Co2Cu2Ni in P-1 (P-1 order with 61% unlike pairs) was studied in PBEsol, where its bulk elastic modulus equals 205 GPa.
orthorhombic ordered PbS₀.₂₅Se₀.₂₅Te₀.₅ in Fmmm was studied in PET-OMAD-S (machine-learned potential), where its polycrystalline transverse sound velocity equals 1.636 km/s and its Debye temperature ΘD from the average sound velocity equals 174.5 K.